Q: What does PBE give for a (001)-oriented cubic tantalum monocarbide surface (4.5 Å thick film) (remark: doubtful: it includes the strain energy of another functional's geometry)?
A: The surface formation energy is 1.68 J/m².
As measured, TaC (phase not stated) has a mean surface energy of 1.29 J/m² (1373 K).

Task: estimate the PBEsol result for a (001)-oriented B27 titanium monosilicide surface (5.0 Å thick film).
Answer: surface formation energy 2.64 J/m²

Task: estimate the PET-MAD-S 1.6+D3(BJ) (machine-learned potential) result for a (11-20)-oriented gallium sesquisulfide surface (R-3c) (9.3 Å thick film).
Answer: surface formation energy 0.58 J/m²

Q: What does rigid-ion Morse (force field) give for a (100)-oriented titanium orthosilicate surface (Cmmm) (12.5 Å thick film)?
A: The surface formation energy is 1.93 J/m².

Q: What does PBE give for a (001)-oriented cristobalite silicon dioxide surface (P41212) (5.2 Å thick film) (remark: doubtful: it includes the strain energy of another functional's geometry)?
A: The surface formation energy is 2.11 J/m².
Measurements on SiO2 (amorphous) find a mean surface energy of 0.26 J/m² (siloxane (Si-O-Si) surface).

Task: estimate the PBE result for a (11-20)-oriented ordered In0.5Ga0.5Te surface (R-3m) (6.3 Å thick film).
Answer: surface formation energy 0.31 J/m²

Q: What does SevenNet-l3i5 (machine-learned potential) give for a (11-20)-oriented niobium phosphide surface (P-6m2) (8.2 Å thick film)?
A: The surface formation energy is 2.11 J/m².

Task: estimate the PBEsol result for a (110)-oriented rock-salt lead(II) selenide surface (19.2 Å thick film) (remark: doubtful: it includes the strain energy of another functional's geometry).
Answer: surface formation energy 0.45 J/m²

Task: estimate the MACE-MPA-0 (machine-learned potential) result for a (010)-oriented nickel diantimonide surface (Pnnm) (6.4 Å thick film).
Answer: surface formation energy 0.60 J/m²

Q: What does LDA give for a (10-10)-oriented Zr3CN2 surface (P-3m1) (8.5 Å thick film) (remark: doubtful: it includes the strain energy of another functional's geometry)?
A: The surface formation energy is 3.15 J/m².

Q: What does PET-OMat-S (machine-learned potential) give for a (11-20)-oriented CuPt-ordered In0.5Ga0.5Sb surface (R3m) (8.9 Å thick film)?
A: The surface formation energy is 0.36 J/m².

Q: What does PW91 give for a (11-20)-oriented ordered In0.5Al0.5P surface (P3m1) (18.0 Å thick film) (remark: doubtful: it includes the strain energy of another functional's geometry)?
A: The surface formation energy is 0.60 J/m².

Q: What does PBEsol give for a (100)-oriented MoRuGe2 surface (P21) (9.8 Å thick film)?
A: The surface formation energy is 2.28 J/m².

Task: estimate the PBE result for a (10-10)-oriented NiAs-type palladium antimonide surface (14.3 Å thick film).
Answer: surface formation energy 0.64 J/m²

Task: estimate the PBEsol result for a (11-20)-oriented Si5CGe4 surface (R3m) (5.6 Å thick film).
Answer: surface formation energy 0.83 J/m²

Q: What does PBE give for a (11-20)-oriented BaTaSbO6 surface (P312) (8.1 Å thick film) (remark: doubtful: it includes the strain energy of another functional's geometry)?
A: The surface formation energy is 0.92 J/m².